Calculated properties

Formula & Symmetry & Case & Functional & Remark & Surface formation energy [J/m²] \\
\hline
Zr4NbN4 & I4/m & (100) surface, 14.1 Å film & HSEsol & doubtful: it includes the strain energy of another functional's geometry & 2.36 \\